Computed values

compound; symmetry; system; functional; result
Sc4P2Se3; C2/m; -; hybrid DFT (HSE06); E_f -1.7 eV atom⁻¹
Sr2CuO2ClBr; I4mm; -; MACE-MPA-0 (machine-learned potential); E_f -2.1 eV atom⁻¹
ordered Sr0.25Ca0.75Cu; P3m1; -1% axial strain in the [1-100] direction; DFT (r2SCAN); mean lateral strain ε_lat 0.302 %
Sn5SiC4; R3m; -; r²SCAN+rVV10; "ρ 6.510 g/cm^3; mean nearest-neighbour (NN) spacing 2.207 Å; cell parameter a 3.117 Å; unit cell dimension c 60.92 Å; average first-shell bond length around the Sn site 3.081 Å"